Cu2GaAlOSe3 [P1]
functional: r²SCAN
wavenumber of the lowest-lying optical phonon at the Brillouin zone centre (negative if imaginary): 50.92 cm^-1